Computed values

Compound & Symmetry & Method & Remark & Result \\
\hline
Al4CO4 & I-4 & DFT (PBEsol) & - & harmonic mean of the directional hole effective masses 5.088 m_0; G$_{VRH}$ 60.80 GPa; VRH Young's modulus 156.7 GPa; c$_{11}$ 175.8 GPa; c$_{12}$ 88.82 GPa \\
CdMgO$_{2}$ & I$\bar{4}$2d & DFT-LDA & - & harmonic mean of the directional hole effective masses 0.838 m_0; G$_{VRH}$ 30.37 GPa; VRH Young's modulus 84.19 GPa; c$_{11}$ 145.9 GPa; c$_{12}$ 115.8 GPa \\
Ag$_{2}$SCl$_{6}$ & C2/m & DFT (PBEsol) & - & harmonic mean of the directional hole effective masses 1.784 m_0 \\
Cs2N3I & P4/mbm & r2SCAN meta-GGA & doubtful & harmonic mean of the directional hole effective masses 4.566 m_0 \\
Al$_{2}$GaAs$_{2}$Sb & I$\bar{4}$m2 & DFT (PBEsol) & - & harmonic mean of the directional hole effective masses 0.154 m_0; G$_{VRH}$ 35.62 GPa; VRH Young's modulus 90.10 GPa; c$_{11}$ 118.3 GPa; c$_{12}$ 25.30 GPa \\
K$_{3}$FrF$_{4}$ & Cmmm & DFT (PBEsol) & doubtful & harmonic mean of the directional hole effective masses 2.553 m_0 \\
HBiS$_{2}$ & C2/m & r²SCAN+D3(BJ) & - & harmonic mean of the directional hole effective masses 0.442 m_0; max. Γ phonon freq. (computed cell) 2621 cm-1 \\
YLuTa2O8 & C2 & r2SCAN meta-GGA & - & harmonic mean of the directional hole effective masses 1.843 m_0; max. Γ phonon freq. (computed cell) 822.3 cm-1; enthalpy of mixing ΔH$_{mix}$ from the C2/c end members YTaO$_{4}$ and LuTaO$_{4}$ 1.247 meV per atom \\
Zn$_{2}$CdMgS$_{3}$Se & Cm & r2SCAN meta-GGA & - & harmonic mean of the directional hole effective masses 0.480 m_0; max. Γ phonon freq. (computed cell) 345.6 cm-1; enthalpy of mixing ΔH$_{mix}$ from the Cmm2 end members Cd$_{2}$Zn$_{2}$S$_{3}$Se and Mg$_{2}$Zn$_{2}$S$_{3}$Se 0.408 meV per atom \\
magnesium hexafluorostannate & P312 & DFT-LDA & doubtful & harmonic mean of the directional hole effective masses 3.309 m_0 \\
Al$_{2}$GaB$_{2}$P$_{5}$ & R3m & DFT (PBEsol) & - & harmonic mean of the directional hole effective masses 0.354 m_0; G$_{VRH}$ 61.93 GPa; VRH Young's modulus 154.9 GPa; c$_{11}$ 184.2 GPa; c$_{12}$ 53.48 GPa \\
ZnSrAs & C2/m & DFT (PBEsol) & - & harmonic mean of the directional hole effective masses 0.476 m_0; G$_{VRH}$ 25.32 GPa; VRH Young's modulus 65.05 GPa; isotropic Poisson ratio (VRH) 0.285; longitudinal wave velocity of the polycrystalline aggregate 4.044 km/s \\
InLaSe$_{2}$ & R$\bar{3}$m & DFT (PBEsol) & - & harmonic mean of the directional hole effective masses 0.268 m_0; G$_{VRH}$ 19.69 GPa; VRH Young's modulus 50.46 GPa; c$_{11}$ 63.74 GPa; c$_{12}$ 20.59 GPa \\
Zn$_{2}$MgO$_{3}$ & P3m1 & DFT-LDA & doubtful & harmonic mean of the directional hole effective masses 0.647 m_0 \\
HgCd$_{4}$S$_{2}$Se$_{3}$ & R3m & r2SCAN meta-GGA & - & harmonic mean of the directional hole effective masses 0.203 m_0 \\
VLi$_{3}$Te$_{4}$ & P$\bar{4}$3m & DFT-LDA & - & harmonic mean of the directional hole effective masses 0.977 m_0; c$_{11}$ 21.74 GPa; c$_{12}$ 2.74 GPa; c$_{44}$ -1.14 GPa \\
Al$_{4}$InP$_{2}$Sb$_{3}$ & Cm & DFT-LDA & - & harmonic mean of the directional hole effective masses 0.329 m_0 \\
Cd4ZnSSe4 & R3m & DFT (PBEsol) & - & harmonic mean of the directional hole effective masses 0.181 m_0 \\
Y$_{2}$CS & P6$_{3}$/mmc & mBEEF & - & harmonic mean of the directional hole effective masses 0.430 m_0 \\
SnSrSeTe & Pmm2 & DFT (PBEsol) & - & harmonic mean of the directional hole effective masses 0.106 m_0; G$_{VRH}$ 17.41 GPa; VRH Young's modulus 44.86 GPa; isotropic Poisson ratio (VRH) 0.288; longitudinal wave velocity of the polycrystalline aggregate 3.303 km/s \\
MgBa$_{2}$Te$_{2}$Cl$_{2}$ & I4/mmm & DFT (PBEsol) & - & harmonic mean of the directional hole effective masses 0.447 m_0; G$_{VRH}$ 11.24 GPa; VRH Young's modulus 30.04 GPa; c$_{11}$ 55.67 GPa; c$_{12}$ 10.61 GPa \\
Zn$_{2}$MgBeS$_{4}$ & P$\bar{4}$2m & r²SCAN+D4 & - & harmonic mean of the directional hole effective masses 0.555 m_0; max. Γ phonon freq. (computed cell) 491.1 cm-1; enthalpy of mixing ΔH$_{mix}$ from the P$\bar{4}$3m end members BeZn$_{3}$S$_{4}$ and BeMg$_{3}$S$_{4}$ 9.018 meV per atom \\
ZrPbK$_{2}$Te$_{4}$ & P2/m & LMBJ & - & harmonic mean of the directional hole effective masses 0.387 m_0 \\
InNaS$_{2}$ & P$\bar{3}$m1 & DFT (PBEsol) & - & harmonic mean of the directional hole effective masses 0.688 m_0; G$_{VRH}$ 26.82 GPa; VRH Young's modulus 68.38 GPa; c$_{11}$ 104.0 GPa; c$_{12}$ 40.90 GPa \\